When SnSiGe2 (R3m) (at 2 GPa) is calculated with HSE12, the theoretical band gap is 0.60 eV. We ran hybrid DFT (HSE06) on KLiCdO2 (P3m1) and found that its theoretical band gap is 2.73 eV. We ran revPBE0 on CaMg2Sb2 (P-3m1) (+1.5% uniaxial strain along [11-20]) and found that its theoretical band gap is 1.85 eV. When MgBiS2Br (C2/m) is calculated with vdW-DF-cx, the theoretical band gap is 2.27 eV. When Ag2GeSTe2 (Cmc21) is calculated with hybrid DFT (HSE06), the theoretical band gap is 0.64 eV. We ran hybrid DFT (HSE06) on PdNiGe2 (Pmc21) (on the lattice of CoNiGe2) and found that its theoretical band gap is 0.00 eV. We ran DFT (PBEsol) on Ti4C3N (P4/mmm) and found that its theoretical band gap is 0.00 eV. We ran vdW-DF2 on Fe4Si3Ge (Im-3m) and found that its theoretical band gap is 0.00 eV. When CsLi2F3 (I4/mmm) is calculated with DD-RSH-CAM, the theoretical band gap is 12.64 eV. We ran DD-r2SCANH+SOC on LiSn2I5 (C2) and found that its theoretical band gap is 1.58 eV. We ran HISS on CaLaSi2 (Cmcm) (on the lattice of BaLaSi2) and found that its theoretical band gap is 0.00 eV. We ran DFT (LDA) on La4NiIn3 (Pmm2) and found that its theoretical band gap is 0.00 eV. When Ta3Nb2 (R-3m) (on the lattice of Ta3Mo2) is calculated with hybrid DFT (HSE06), the theoretical band gap is 0.00 eV. When Mg3ZnSn2O8 (R-3m) is calculated with BLYP, the theoretical band gap is 1.46 eV. We ran hybrid DFT (HSE06) on YCuSi (P-62m) and found that its theoretical band gap is 0.00 eV. When Ba3As2Sb (P-62m) is calculated with hybrid DFT (HSE06), the theoretical band gap is 0.78 eV.